First-principles data

Crystal, Space group, System, Theory, Remark, Result
Al3Ti, I4/mmm, "free-standing 0.47 nm diameter [110] nanowire, D022 structure, 6 atoms per repeat, as Al4Ti2", RPBE on rescaled r2SCAN geometries, not checked against measurements; partly reconstructed from the ideal cut, "formation energy per atom relative to the bulk compound at 0 K (chemical potential of excess atoms taken from titanium metal) 1.417 eV/atom; nominal-area surface energy γ (0 K, excess atoms at the chemical potential of bulk Ti metal) 1.66 J m-2"
TaN, Fm-3m, "unsupported (100) film with a thickness of 1.1 nm, made, thickness of 5 atomic planes", PBEsol on rescaled r2SCAN geometries, not checked against measurements, excess energy with respect to bulk at 0 K 0.169 eV/atom; excess energy per unit nominal surface area at 0 K 1.41 J m-2
OsSi, Pm-3m, "unsupported (100) film with a thickness of 1.91 nm, made, 13-layer slab, Si-terminated on both sides", RPBE on rescaled r2SCAN geometries, not checked against measurements, "excess energy with respect to bulk at 0 K with diamond-cubic silicon as the reference for surplus atoms 0.161 eV/atom; nominal-area surface energy γ (0 K, excess atoms at the chemical potential of bulk Si in the diamond structure) 1.90 J m-2"
PtSi, Pnma, "free-standing 1.68 nm thick (100) film, 24 atomic layers, both faces Si-terminated and cut 0.96 Å above the next Pt layer", PBEsol on rescaled r2SCAN geometries, not checked against measurements, excess energy with respect to bulk at 0 K 0.192 eV/atom; excess energy per unit nominal surface area at 0 K 1.73 J m-2
Pt2Si, I4/mmm, "freestanding [100]-oriented nanowire, 0.63 nm in diameter,, wire stoichiometry Pt5Si3, 8 atoms in the 1D unit cell", DFT-r2SCAN, not checked against measurements; partly reconstructed from the ideal cut, "excess energy with respect to bulk at 0 K with diamond-cubic silicon as the reference for surplus atoms 1.031 eV/atom; nominal-area surface energy γ (0 K, excess atoms at the chemical potential of bulk Si in the diamond structure) 1.69 J m-2"
TiSi2, Fddd, "freestanding [001]-oriented nanowire, 0.43 nm in diameter,, axes chosen so that a < b < c, 9-atom Ti3Si6 repeat unit", RPBE on rescaled r2SCAN geometries, not checked against measurements; partly reconstructed from the ideal cut, excess energy with respect to bulk at 0 K 1.315 eV/atom; excess energy per unit nominal surface area at 0 K 1.60 J m-2
PdSi, Pnma, "freestanding [010]-oriented nanowire, 0.57 nm in diameter,, wire stoichiometry Pd3Si3, 6 atoms in the 1D unit cell", DFT-r2SCAN, not checked against measurements, excess energy with respect to bulk at 0 K 1.087 eV/atom; excess energy per unit nominal surface area at 0 K 1.69 J m-2
Ti, P63/mmc, "unsupported (10-10) film with a thickness of 0.76 nm, made, 6 atomic layers thick, outermost Ti layer on each side 0.85 Å from the subsurface layer before relaxation", PBEsol on rescaled r2SCAN geometries, not checked against measurements; the relaxation wasn't fully converged, excess energy with respect to bulk at 0 K 0.610 eV/atom; excess energy per unit nominal surface area at 0 K 2.20 J m-2
Al3Ir, P63/mmc, "freestanding [10-10]-oriented nanowire, 0.92 nm in diameter,, wire stoichiometry Al24Ir8, 32 atoms in the 1D unit cell", PBEsol on rescaled r2SCAN geometries, not checked against measurements; partly reconstructed from the ideal cut, excess energy with respect to bulk at 0 K 0.746 eV/atom; excess energy per unit nominal surface area at 0 K 1.80 J m-2